DFT results

compound & space group & functional & remark & largest atomic spin magnetic moment [μB] \\
\hline
Ni4ZnO8 & R-3m & HSE & not the ground state & 1.735 \\